Q: What does transition-state theory on HSE06-D3(BJ)//r²SCAN+rVV10 give for the reaction [C2H2N3]* + Hf(NMe2)4 → NMe2* + [C2H2N3]Hf(NMe2)3 (Hf(NMe2)4 = tetrakis(dimethylamido)hafnium) at a full inhibitor layer of 1,2,4-triazole (bound by triazole + OH* → C2H2N3* + H2O; 3.4 per nm²) on amorphous SiO2 surface with an OH density of 4.1 nm⁻² (1.45 nm² surface unit cell, gas-phase pressure of 10 Pa) (remark: not checked against measurements; one patch of a glass that a learned potential made; the slab has a lower form; with estimated vibrations)?
A: The Arrhenius activation energy of the gaseous product's desorption step, 250 °C is 0.94 eV and the common logarithm of k_des in s⁻¹ for the volatile product at 250 °C is 11.3.

Q: What does transition-state theory on ωB97M-V//r²SCAN+rVV10 give for the reaction C5H9O2* + H2 → tBuCOOH + H* at a full inhibitor layer of pivalic acid (bound by tBuCOOH + OH* → C5H9O2* + H2O; 3.6 per nm²) on amorphous Al2O3 surface with an OH density of 7.2 nm⁻² (1.11 nm² surface unit cell, gas-phase pressure of 10 Pa) (remark: r2SCAN+rVV10 missed its lab check on layers' densities and losses; one patch of a glass that a learned potential made; the slab has a lower form)?
A: The Arrhenius activation energy of the gaseous product's desorption step, 250 °C is 1.36 eV and the common logarithm of k_des in s⁻¹ for the volatile product at 250 °C is 6.2.

Task: estimate the transition-state theory on r²SCAN+rVV10 result for the reaction C4H10O3P* + H2 → BuPO3H2 + H* at a full inhibitor layer of butylphosphonic acid (bound by BuPO3H2 → PC4H10O3* + ½ H2; 5.4 per nm²) on bare copper(111) (1.48 nm² surface unit cell, gas-phase pressure of 10 Pa) (remark: this method missed its lab check on layers' densities and losses).
Answer: Arrhenius activation energy of the gaseous product's desorption step, 250 °C 1.87 eV, log10(ν_des / s⁻¹) of the gaseous product at 250 °C 21.3 and common logarithm of k_des in s⁻¹ for the volatile product at 250 °C 3.2

Q: What does transition-state theory on ωB97M-V//r²SCAN+rVV10 give for the reaction O-H* + Ru(acac)2(CO)2 → O-Ru(acac)(CO)2* + Hacac (Ru(acac)2(CO)2 = bis(acetylacetonato)dicarbonylruthenium) on amorphous WO3 slab with a surface OH density of 4.1 per nm², modeling the native oxide on tungsten (1.46 nm² surface unit cell, gas-phase pressure of 10 Pa) (remark: not checked against measurements; one patch of a glass that a learned potential made)?
A: The Arrhenius activation energy of the gaseous product's desorption step, 250 °C is 0.89 eV and the common logarithm of k_des in s⁻¹ for the volatile product at 250 °C is 10.1.

Q: What does transition-state theory on HSE06-D3(BJ)//r²SCAN+rVV10 give for the reaction O-H* + Ru(EtCp)(dmpd) → O-Ru(EtCp)* + Hdmpd (Ru(EtCp)(dmpd) = (2,4-dimethylpentadienyl)(ethylcyclopentadienyl)ruthenium) on amorphous HfO2 surface with an OH density of 6.7 nm⁻² (1.19 nm² surface unit cell, gas-phase pressure of 10 Pa) (remark: not checked against measurements; one patch of a glass that a learned potential made)?
A: The Arrhenius activation energy of the gaseous product's desorption step, 250 °C is 0.87 eV and the common logarithm of k_des in s⁻¹ for the volatile product at 250 °C is 11.7.

Q: What does transition-state theory on r²SCAN+rVV10 give for the reaction O-[C6H11]* + Ru(EtCp)2 → O-Ru(EtCp)* + [C6H11]EtCp (Ru(EtCp)2 = bis(ethylcyclopentadienyl)ruthenium) at a full inhibitor layer of 3-hexyne (bound by hexyne + H* → C6H11*; 2.7 per nm²) on amorphous TiO2 with 4.1 OH per nm² (1.46 nm² cell, gas at 10 Pa) (remark: not checked against measurements; one patch of a glass that a learned potential made; the separated products may be too high; with estimated vibrations)?
A: The Arrhenius activation energy of the gaseous product's desorption step, 250 °C is 0.92 eV, the log10(ν_des / s⁻¹) of the gaseous product at 250 °C is 16.9 and the common logarithm of k_des in s⁻¹ for the volatile product at 250 °C is 8.1.

Q: What does transition-state theory on optB88-vdW//r²SCAN+rVV10 give for the reaction Ru(tmm)(CO)3 → C7H5O3Ru* + H* (by C-H scission, and then H2O leaves to the gas, taking the surface's OH with it; Ru(tmm)(CO)3 = tricarbonyl(trimethylenemethane)ruthenium) on Co native oxide surface model: wurtzite CoO(0001), 5.7 OH/nm², all bridging (1.40 nm² surface unit cell, gas-phase pressure of 10 Pa) (remark: not checked against measurements; this method nearly closes the oxide's gap; with estimated vibrations)?
A: The Arrhenius activation energy of the gaseous product's desorption step, 250 °C is 1.11 eV and the common logarithm of k_des in s⁻¹ for the volatile product at 250 °C is 6.1.

Q: What does transition-state theory on r²SCAN+rVV10 give for the reaction [C5H7O2]* + Ru(tmm)(CO)3 → [C5H7O2]Ru(tmm)(CO)2* + CO (Ru(tmm)(CO)3 = tricarbonyl(trimethylenemethane)ruthenium) at a full inhibitor layer of acetylacetone (enol) (bound by Hacac + NH2* → C5H7O2* + NH3; 3.4 per nm²) on amorphous Si3N4, surface groups: 4.3 NH2/nm² + 4.3 NH/nm² (1.16 nm² surface unit cell, gas-phase pressure of 10 Pa) (remark: not checked against measurements; its edge-sharing tetrahedra may be unusually reactive; one patch of a glass that a learned potential made; the slab has a lower form; with estimated vibrations)?
A: The Arrhenius activation energy of the gaseous product's desorption step, 250 °C is 0.12 eV, the log10(ν_des / s⁻¹) of the gaseous product at 250 °C is 13.6 and the common logarithm of k_des in s⁻¹ for the volatile product at 250 °C is 12.4.

Q: What does transition-state theory on r²SCAN+rVV10 give for the reaction Ru(C6H6)(chd) → C12H13Ru* + H* (by C-H scission, and then H2O leaves to the gas, taking the surface's OH with it; Ru(C6H6)(chd) = (benzene)(1,3-cyclohexadiene)ruthenium) on Cu native-oxide surrogate, Cu2O(100) with 5.6 bridging OH per square nanometer (1.43 nm² surface unit cell, gas-phase pressure of 10 Pa) (remark: not checked against measurements)?
A: The Arrhenius activation energy of the gaseous product's desorption step, 250 °C is 0.61 eV, the log10(ν_des / s⁻¹) of the gaseous product at 250 °C is 15.6 and the common logarithm of k_des in s⁻¹ for the volatile product at 250 °C is 9.7.

Q: What does transition-state theory on HSE06-D3(BJ)//r²SCAN+rVV10 give for the reaction Mo(cht)(CO)3 → Mo(cht)(CO)2* + CO (Mo(cht)(CO)3 = tricarbonyl(cycloheptatriene)molybdenum) on AlN(0001) with every outermost Al atom capped, 75% by NH2 and 25% by NH3 (1.00 nm² surface unit cell, gas-phase pressure of 10 Pa) (remark: not checked against measurements; the polar slab has an unscreened field)?
A: The Arrhenius activation energy of the gaseous product's desorption step, 250 °C is 0.13 eV and the common logarithm of k_des in s⁻¹ for the volatile product at 250 °C is 12.4.

Q: What does transition-state theory on r²SCAN+rVV10 give for the reaction C3H9Si* + H2O → C3H10OSi + H* at a full inhibitor layer of chlorotrimethylsilane (bound by SiMe3Cl → SiC3H9* + Cl*; 2.0 per nm²) on bare tungsten(110) (1.48 nm² surface unit cell, gas-phase pressure of 10 Pa) (remark: this method missed its lab check on layers' densities and losses; with estimated vibrations)?
A: The Arrhenius activation energy of the gaseous product's desorption step, 250 °C is 1.22 eV, the log10(ν_des / s⁻¹) of the gaseous product at 250 °C is 20.7 and the common logarithm of k_des in s⁻¹ for the volatile product at 250 °C is 8.9.

Q: What does transition-state theory on rev-vdW-DF2//r²SCAN+rVV10 give for the reaction C4H9S* + H2 → BuSH + H* at a full inhibitor layer of butanethiol (bound by BuSH → C4H9S* + ½ H2; 5.7 per nm²) on bare ruthenium(0001) (1.57 nm² surface unit cell, gas-phase pressure of 10 Pa) (remark: r2SCAN+rVV10 missed its lab check on layers' densities and losses)?
A: The Arrhenius activation energy of the gaseous product's desorption step, 250 °C is 0.83 eV and the common logarithm of k_des in s⁻¹ for the volatile product at 250 °C is 11.0.

Task: estimate the transition-state theory on ωB97M-V//r²SCAN+rVV10 result for the reaction AcOH* → AcOH at a full inhibitor layer of acetic acid (bound by AcOH + OH* → C2H3O2* + H2O; 3.9 per nm²) on amorphous Ta2O5 surface with an OH density of 4.7 nm⁻² (in-plane cell area 1.27 nm²) (remark: r2SCAN+rVV10 missed its lab check on layers' densities and losses; one patch of a glass that a learned potential made; the slab has a lower form; with estimated vibrations).
Answer: Arrhenius activation energy of the gaseous product's desorption step, 250 °C 0.47 eV and common logarithm of k_des in s⁻¹ for the volatile product at 250 °C 11.7

Task: estimate the transition-state theory on HSE06-D3(BJ)//r²SCAN+rVV10 result for the reaction OH* + BuSH → SBu* + H2O (BuSH = butanethiol) on Si0.5Ge0.5(100), with OH on each dimer's Si and H on its Ge, on alternate sides of the row (1.22 nm² surface unit cell, gas-phase pressure of 10 Pa) (remark: not checked against measurements; one random arrangement of the alloy; with estimated vibrations).
Answer: Arrhenius activation energy of the gaseous product's desorption step, 250 °C 0.38 eV and common logarithm of k_des in s⁻¹ for the volatile product at 250 °C 12.9